| Compound | Case | Theory | Remark | Initial-state shift in the 3d binding energy of one zirconium atom caused by the defect centered 3.0 Å away [eV] | Initial-state shift in the 1s binding energy of one oxygen atom caused by the defect centered 3.0 Å away [eV] | Initial-state shift in the 1s binding energy of one oxygen atom caused by the defect centered 3.1 Å away [eV] | Initial-state shift in the 1s binding energy of one oxygen atom caused by the defect centered 3.2 Å away [eV] | Initial-state shift in the 1s binding energy of one oxygen atom caused by the defect centered 3.3 Å away [eV] | Initial-state shift in the 3d binding energy of one zirconium atom caused by the defect centered 3.5 Å away [eV] |
|---|---|---|---|---|---|---|---|---|---|
| amorphous ZrO2 on amorphous Al2O3 | O vacancy (charge +2; 1.7 Å into the amorphous ZrO2 from the interface; nearest its centre are O at 1.4 Å, Al at 1.6 Å and O at 1.7 Å) in a stack | PBEsol on HSE06 geometries | atoms' shifts narrowly missed their lab check; one small model of the interface; includes a wider rearrangement of the stack | 0.37 | 0.51 | 0.33 | 0.43 | 0.49 | 0.45 |